Simulation summary

## U2AsN2(11-20) surface (P-3m1), film thickness 5.7 Å
DFT-LDA results
work function: 3.23 eV

## Y3Ag2PdSi2Ge (Amm2)
PET-OMat-S (machine-learned potential) results
shear modulus (VRH average): 46.31 GPa
Hill Young's modulus E_H: 118.3 GPa
maximum zone-centre phonon frequency ω_max of the modelled cell: 275.9 cm⁻¹
excess enthalpy over a mechanical mixture of P-62m Y3Ag3Si2Ge and P-62m Y3Pd3Si2Ge: 2.334 meV per atom
ν_H: 0.278
longitudinal sound velocity v_l (polycrystalline): 4.768 km/s